DFT results

With r²SCAN, we obtain for an O atom (bonded to 2 In and 1 Zn; 3.31 Å from the defect) at an O vacancy (charge 0; the missing O was bonded to 3 In; nearest metals In at 1.8 Å, In at 2.3 Å, In at 2.3 Å, Ga at 3.6 Å and Zn at 3.6 Å) in low-density non-crystalline InGaZnO4 (mass density 5.53 g/cm³) (remark: such values missed their lab check; a learned potential made the glass) a ¹⁷O QCC (C_Q) of 5.76 MHz and a quadrupolar asymmetry parameter η_Q of 0.22.